Calculated properties

With MACE-MPA-0 (machine-learned potential), we obtain for rhombohedral Hf₂CAl [R3m, No. 160] a ΔHf of -0.72 eV/atom.

With PBEsol+D3(BJ), we obtain for monoclinic intermetallic Ca₂Cu₃Ga [Cm, No. 8] (remark: doubtful: it includes the strain energy of another functional's geometry) a ΔHf of -0.18 eV/atom.

With optB88-vdW, we obtain for MgTiIrZn [F-43m] a ΔHf of -0.51 eV/atom.

With rMS-RPBEl, we obtain for tetragonal intermetallic Zr₄AgZn [P4/mmm, No. 123] (remark: doubtful: it includes the strain energy of another functional's geometry) a ΔHf of -0.18 eV/atom.

Calculations on K2ScSbTe4 [P2/m] with r2SCAN yield a ΔHf of -1.06 eV/atom.

Calculations on orthorhombic C₃Si₇ [Imm2, No. 44] with LDA yield a ΔHf of 0.48 eV/atom.

With HSE06, we obtain for orthorhombic AuBiOSe [Cmme, No. 67] a ΔHf of -0.56 eV/atom.

Calculations on Hf2Ta2CN3 [P3m1] with SG4 yield a ΔHf of -1.33 eV/atom.

Calculations on monoclinic intermetallic Co₄AgRuAl₄ [P2/m, No. 10] with HSE06 (remark: doubtful) yield a ΔHf of -0.20 eV/atom.

Calculations on hexagonal titanium sulfide (Ti₂S) [P6₃/mmc, No. 194] with optB86b-vdW yield a ΔHf of -1.09 eV/atom.

Calculations on Pt3Se8 [R-3] with LDA (remark: doubtful: it includes the strain energy of another functional's geometry) yield a ΔHf of -0.22 eV/atom.

Calculations on trigonal ordered Hf₀.₅Zr₁.₅In [P3̄m1, No. 164] with optB88-vdW yield a ΔHf of -0.23 eV/atom.

Calculations on tetragonal K₂FeGeTe₄ [I4̄2m, No. 121] with WC (remark: doubtful: it includes the strain energy of another functional's geometry) yield a ΔHf of -0.39 eV/atom.

With PET-MAD-S 1.6 (machine-learned potential), we obtain for monoclinic InAlGa₂AsSb₃ [Pm, No. 6] a ΔHf of -0.26 eV/atom.

With SCAN, we obtain for trigonal indium aluminum molybdenum oxide (InAlMo₂O₈) [P3̄m1, No. 164] a ΔHf of -2.27 eV/atom.

Calculations on trigonal SnTaS₃Se [P3m1, No. 156] with LAK (remark: doubtful: it includes the strain energy of another functional's geometry) yield a ΔHf of -0.72 eV/atom.

Calculations on monoclinic lutetium gadolinium oxide (LuGdO₄) [Cm, No. 8] with HSE06 (remark: doubtful: it includes the strain energy of another functional's geometry) yield a ΔHf of -2.98 eV/atom.

Calculations on orthorhombic cesium lithium tantalum oxide (CsLiTa₂O₆) [Pmm2, No. 25] with PBEsol yield a ΔHf of -2.62 eV/atom.

Calculations on MoSiC2 [P3m1] with HSE06 yield a ΔHf of 0.21 eV/atom.

With HSE06, we obtain for tetragonal potassium barium platinum oxide (K₂BaPtO₄) [I4̄m2, No. 119] a ΔHf of -1.35 eV/atom.

With PET-MAD-S 1.6 (machine-learned potential), we obtain for orthorhombic ordered Hf₀.₅Ti₀.₅Si [Amm2, No. 38] a ΔHf of -0.80 eV/atom.

Calculations on tetragonal intermetallic Ti₃Mo₂Cu [P4/mmm, No. 123] with PBEsol yield a ΔHf of -0.11 eV/atom.

With r2SCAN-L, we obtain for tetragonal intermetallic TiNb₅W₂Al₄ [I4mm, No. 107] a ΔHf of -0.19 eV/atom.

With r2SCAN, we obtain for Mg3AuGa3Ge2 [P-62m] a ΔHf of -0.23 eV/atom.

With MS2, we obtain for Na2LaBiS4 [P2/m] a ΔHf of -1.40 eV/atom.

With PET-OMAD-S (machine-learned potential), we obtain for rhombohedral CdInPSe [R3m, No. 160] a ΔHf of -0.37 eV/atom.

With HSE06, we obtain for trigonal thallium cadmium rhodium fluoride (TlCdRhF₆) [P312, No. 149] a ΔHf of -2.03 eV/atom.

Calculations on tetragonal In₄PAs₂Sb [P4̄m2, No. 115] with r2SCAN+D3(BJ) yield a ΔHf of -0.30 eV/atom.

With SCAN, we obtain for orthorhombic intermetallic NbRuIrCo [Pmmm, No. 47] a ΔHf of -0.32 eV/atom.

With vdW-DF-cx, we obtain for trigonal ordered TiS₀.₅Se₁.₅ [P3̄m1, No. 164] a ΔHf of -1.34 eV/atom.

With RPA@r2SCAN, we obtain for Ti6Nb2CN [Fm-3m] a ΔHf of -0.50 eV/atom.

With r2SCAN, we obtain for tetragonal TiSi₃C₄ [P4̄m2, No. 115] a ΔHf of -0.26 eV/atom.